Calculated properties

zinc-blende gallium arsenide, Si_As-Ga_As pair, charge 0, spin 1/2, about C1 symmetry, nucleus: Ga with 1 Ga at 2.39 Å and 3 As at 2.43 to 2.49 Å, 2.39 Å from the atom with the most spin; HSE (remark: sensitive to the k-mesh; rough, as it's sensitive to the k-mesh; the isotropic part lacks core polarization); isotropic hyperfine parameter a(⁶⁹Ga) -68.6 MHz; b(⁶⁹Ga) (axial hf term, A∥ = a + 2b) -1.09 MHz